Computed values

Formula; Space group; System; measured; Method; Result
In2GeO2; P2/m; -; -; r²SCAN; calculated minimum direct band gap 1.06 eV
InAlTe2; P3m1; -; -; HSE06; calculated minimum direct band gap 0.86 eV
Fe10O13(OH)4·4H2O; C2; -; -; r²SCAN+U; calculated minimum direct band gap 2.37 eV
GeO; Pmn21; without spin polarization; -; r²SCAN+rVV10; calculated minimum direct band gap 2.08 eV
Fe3TeI5; Cm; -; -; r²SCAN+U+rVV10; calculated minimum direct band gap 0.61 eV
Mg3Al3N5; P2/m; -; Mg3Al3N5 (hexagonal): density 3.05 g/cm³; HSE06; "calculated minimum direct band gap 3.38 eV; theoretical density 3.04 g/cc; ΔE vs. competing phases 32 meV per atom"
Bi2CuCoO6; P1; -; -; HSE06+D3; "calculated minimum direct band gap 2.15 eV; theoretical density 8.59 g/cc"
BAsF6; P-1; -; -; r²SCAN+rVV10; calculated minimum direct band gap 6.32 eV
Hg2Os2O7; Fd-3m; -; -; HSE06; calculated minimum direct band gap 0.90 eV
SrCuZnF7; P21/c; -; -; r²SCAN; calculated minimum direct band gap 1.71 eV
Bi6IrO12; R-3; -; -; HSE06; calculated minimum direct band gap 1.11 eV
Cs2CaCl4; I4/mmm; -; -; r²SCAN0; "calculated minimum direct band gap 7.62 eV; calculated band gap with SOC 7.50 eV; theoretical density 2.98 g/cc; ΔE vs. competing phases -1 meV per atom"